Calculated properties

Crystal; Symmetry; Theory; Remark; Highest zone-center phonon [cm⁻¹]
MnTiAsBi; P3m1; MACE-MPA-0 (machine-learned potential); without LO-TO splitting; 212